Calculated properties

| crystal | system | theory | remark | transition level above valence band of amorphous In2O3 (+2/+1) [eV] | transition level below conduction band of amorphous In2O3 (+2/+1) [eV] | transition level above valence band of amorphous HfO2 (+2/+1) [eV] | transition level below conduction band of amorphous HfO2 (+2/+1) [eV] | transition level above valence band of amorphous In2O3 (+2/0) [eV] | transition level below conduction band of amorphous In2O3 (+2/0) [eV] |
|---|---|---|---|---|---|---|---|---|---|
| O-vacancy defect near the interface of an amorphous HfO2 film on amorphous In2O3 | 2-coordinated site (all Hf) in amorphous HfO2, 5.4 Å away from interface 1 | HSE06 | one site in one model; one charge is only metastable; a nearby site is lower; a lower state of another sort isn't counted; not converged with the cell's size; a lower structure may be missing; this method missed its lab check | 3.68 | -1.65 | 3.94 | 1.61 | 3.33 | -1.29 |